gallium(III) arsenide, As-site C complexed with Ga on the As site (C_As–Ga_As), charge 0, spin 1/2, about Cs symmetry, nucleus: Ga with 4 As at 2.45 to 2.48 Å, 6.04 Å from the atom with the most spin, mean of 2 alike
functional: r2SCAN on HSE06 geometries
remark: probably depends on the cell's size; the isotropic part lacks core polarization; in a test radical the isotropic part was over 25% off the all-electron value
Fermi contact term for ⁶⁹Ga: 17.2 MHz
⁶⁹Ga anisotropic hyperfine parameter b (A∥ = a + 2b): 4.73 MHz

pristine fcc Cu, mode I loading normal to (321) at 0 K, fixed cross-section, no shear, slip suppressed by the minimum cell size, tension positive
functional: DFT-PBEsol
normal component of stress at 30% extension: 23.4 GPa
normal component of stress at 33% extension: 23.1 GPa
normal component of stress at 36% extension: 22.7 GPa

fluorine-terminated m-HfO2(001) with a bridging F density of 7.6 nm⁻², surface Hf atom (bonded to 4 O and 2 F, and to F of the adsorbate; 1.0 Å below the adsorbate-free surface's top heavy atom) beside reacted ClF3 (split into ClF2 (on O) and F (on Hf)), adsorbate coverage of 0.95 per nm²
functional: r2SCAN ΔSCF on r2SCAN+rVV10 geometries
remark: its lab check passed, but had no case like this; one of several forms of this termination; the surface is metastable, as it has a lower form; other products may be lower; less sure for a transition metal in a compound
Hf 4f7/2 binding energy shift relative to the substrate peak: 0.39 eV
initial-state contribution to the substrate-referenced hafnium 4f7/2 binding-energy shift: 0.04 eV
final-state term of ΔEB(Hf 4f7/2) relative to the substrate peak: 0.35 eV

the second transition state in the aqueous cleavage of the Si-O bond of Si(OSiH3)2(OH)-OH (a cluster model of SiO2) by HF, 3 further explicit waters, etchant at 1 mol/L, associative path; at this point: 3 H transfers
functional: ωB97M-V/SMD//B3LYP-D4
Si(central)–O(leaving) Wiberg index: 0.65
IAO charge on the central Si atom: 1.90 e
IAO-derived partial atomic charge on the O being displaced: -0.85 e

monoclinic zirconium dioxide (P2_1/c), Zr-site vanadium, total magnetization (μB): 1 for q = 0, 2 for q = -1
functional: DFT-r2SCAN
remark: such values missed their lab check
Franck–Condon relaxation energy in charge state 0 after a vertical transition from charge state -1: 0.94 eV
HR factor, q = 0, starting at the q = -1 geometry: 18
effective phonon energy ħΩ in charge state 0, along the 0/-1 configuration coordinate: 45 meV
Franck–Condon relaxation energy in charge state -1 after a vertical transition from charge state 0: 1.05 eV
HR factor, q = -1, starting at the q = 0 geometry: 21
effective phonon energy ħΩ in charge state -1, along the 0/-1 configuration coordinate: 44 meV

GaN(0001), with three Cl for every four top Ga atoms, ligand transfer Cl* + HCOOH → HCOO* + HCl, which hands HCOO to a top Ga atom (originally bonded to 3 N and 2 Cl), 1.05 nm² cell
functional: RPBE//r2SCAN+rVV10
remark: r2SCAN+rVV10 missed its lab check on barriers; a higher saddle may lie on the way; includes a rearrangement after desorption; the polar slab has an unscreened field
highest overall barrier between any state and a later state, with the desorption step counted: 1.65 eV

interstitial O near the orthorhombic Hf0.5Zr0.5O2(100)/amorphous Al2O3 interface, 0.6 Å into the orthorhombic Hf0.5Zr0.5O2 from interface 1, bonded to 1 Hf + 1 O + 1 Zr at charge 0, bonded to 2 Al + 1 Hf + 1 Zr at charge -2
functional: HISS
remark: one site in one model; the defect moves or rebonds away from this site; its depth differs with its charge; the same calculation in HSE06 missed its lab check
ε(0/-2) − E_VBM (orthorhombic Hf0.5Zr0.5O2): 3.15 eV

F-modified Mo(110) (1.2 F nm⁻² added to the bare surface), recoil ejection of MoF from the surface, recoil of 9.008 eV along the outward normal given to the entire MoF group with the ligands it shares with neighbours, 10 Mo–Mo and 2 F–Mo surface bonds, Mo 1.48 Å beneath the top atom, cell area 0.84 nm², 0 K, one trajectory
functional: r2SCAN molecular dynamics
surface-normal KE of MoF at 144.28 fs: 1.07 eV
surface-normal KE of MoF at 185.59 fs: 0.63 eV
surface-normal KE of MoF at 240.6 fs: 0.40 eV

amorphous phase of In2O3, reaction In-O + NH3 → In-NH2 + H-O of one molecule with one In-O bond, one typical reaction site, bond length 2.24 Å, first shell of the attacked In: 6 O, of the leaving O: 4 In at 99°, 100° and 103° to the bond
functional: r2SCAN+rVV10
remark: barely checked against measurements; a learned potential made the glass; other bonds change too; probably about 0.2 eV too low, to judge by coupled cluster on molecules; the search is unsure in glasses with a metal; the attacked bond doesn't fully break; includes a lasting rearrangement of the glass
saddle-point energy (isolated molecule + pristine glass taken as zero): 2.82 eV

Co on the Ni site at the (101) twin boundary in MnP-type NiSi, solute on the most highly compressed Ni site, 1.01 nm² of boundary per solute atom
functional: DFT-r2SCAN
remark: not checked against measurements
solute binding energy relative to a substitutional site in bulk NiSi, negative if bound: 0.28 eV

silicon, substitutional Au atom complexed with a native Si interstitial (Au_Si–Si_i), total magnetization (μB): 0 for q = +1, 1 for q = 0
functional: DD-r2SCAN
remark: it has rearranged away from the named sites; one charge is never the lowest (negative U)
mass-weighted lattice relaxation ΔQ between the +1 and 0 charge states: 16.39 amu^½ Å
maximum ionic displacement between the +1 and 0 charge states: 1.14 Å

hydroxylated wz-ZnO(0001) (5.6 μ-OH nm⁻²), C atom (bonded to 3 H and N; C-N 1.47 Å; one of 2 alike) of intact adsorbed HfCp(NMe2)3, adsorbate coverage of 0.92 per nm²
functional: HSE06 ΔSCF on r2SCAN+rVV10 geometries
remark: its lab check passed, but had no case like this; the slab has an unscreened polarization field; partly dissociated, with a bond stretched by over 18%; the slab's own field lowers the top's lines by roughly 0.2 eV against the substrate's; a bond of the surface opens
C 1s BE (vs. E_vac of the adsorbate-free surface, one-point calibration to experiment): 288.19 eV

single Au atom adsorbed on Ir(111) at a biaxial strain of −3%
functional: transition-state theory on r2SCAN+rVV10
remark: not checked against measurements; only a scale, as the barrier is under 3 kT
rate constant k_hop(400 °C) per path, easiest direction: 9e+10 s⁻¹

a-In–Ga–Zn–O with cation ratio In:Ga:Zn = 5:1:3, In atom (with a share of the trapped electrons; neighbours O at 2.16, 2.17 and 2.57 Å; H at 1.74 Å; nearest metal In at 2.76 Å; 1.53 Å from the defect) at an O vacancy with one H 2.4 Å away (charge -1; as H on metal; the missing O was bonded to 2 In, 1 Ga and 1 Zn; the metals nearest to the vacant site are In at 1.5 Å, In at 1.8 Å, Zn at 2.6 Å, Ga at 2.9 Å and Zn at 3.7 Å)
functional: LAK on r2SCAN geometries
remark: such values missed their lab check, which had only other elements; a learned potential made the glass; it may ionize in a larger cell; metals trap two of the electrons, and in HSE06 such forms are almost never as stable as charge +1
¹¹⁵In NQCC (C_Q): -387 MHz
quadrupolar asymmetry parameter ηQ: 0.62

TiN (Fm-3m), Sc migration by the vacancy mechanism, on Ti's site, paired with a vacancy of Ti
functional: RPBE on r2SCAN geometries
remark: not checked against measurements; activation energies built on it missed their lab check
Em (3D): 3.59 eV
peak energy of the highest impurity–vacancy exchange step, measured from the most strongly bound impurity–vacancy pair: 3.59 eV

O-site F dopant in amorphous InGaZnO (In/Ga/Zn = 1/3/6), O site originally coordinated by Ga (1.83 Å) and three Zn (1.94, 1.94 and 2.40 Å)
functional: HSE06 (relaxed in HSE06)
remark: a learned potential made the glass; not checked against measurements; one site in one model
Fermi level, counted upwards from the conduction band minimum, at which the ion takes two electrons and parts into a neutral O vacancy and a distant ion (charge +1): 0.34 eV